Simulation summary

At the hybrid DFT (HSE06) level, vanadium (V, which isn't a vacancy) on Si's site in 3C-SiC in F-43m (net spin 1 μB at charge 0 and 2 μB at charge -1) shows a generalized coordinate change ΔQ, charge states 0/-1 of 0.61 amu^½ Å and a largest single-atom relaxation between charge states 0 and -1 of 0.06 Å. At the ωB97X-D3(BJ) level, the protolysis reaction WCl6(g) + (CH3)3CNH2(g) → W((CH3)3CNH)Cl5(g) + HCl(g) shows a W–Cl interatomic distance for the bond that reacts in the first reactant of 2.27 Å, a Mayer's bond order for the reacting tungsten-chlorine bond in the first-listed reactant of 1.17, a q(W) (Hirshfeld, reactant 1) of 0.57 e, a bond distance d(H–N) (reactant 2, reacting bond) of 1.02 Å and a H–N Mayer bond order in the second reactant (reacting bond) of 0.99. At the DFT-LDA level, monoclinic (P21/c) HfO2 with Y on 6.25% of the cation sites and Ta on 6.25% of the cation sites (clamped to the polar phase's (001) plane at -2% biaxial strain, in its own lowest orientation, one quasi-random Hf28Y2Ta2O64 cell) (remark: not checked against measurements) shows a relative energy with respect to the ferroelectric Pca2_1 film of -32.0 meV per formula unit. At the hybrid DFT (HSE06) level, Te on Si's site next to interstitial F in diamond cubic Si in Fd-3m (charge 0, spin 1/2, about C3v symmetry, nucleus: Te with 4 Si at 2.61 to 2.90 Å, part of the defect, 2.61 Å from the atom with the most spin) (remark: the cell is far too small for this state; sensitive to the k-mesh; the isotropic part lacks core polarization; in a test radical the isotropic part was over 25% off the all-electron value) shows a Fermi contact hyperfine coupling of ¹²⁵Te of -1699 MHz and an anisotropic ¹²⁵Te hyperfine constant b (A∥ = a + 2b) of -39.9 MHz.